Formula, Space group, Method, Long-time d-shell moment in the paramagnet (maximum over sites) [μB], Maximum equal-time d-shell moment [μB], Quasiparticle mass enhancement
La2PdSi, Amm2, PBEsol+DMFT, 0.018, 0.761, 1.003
Co2Ga3HgNi2, Fmmm, PBEsol+DMFT, 0.422, 1.429, 1.661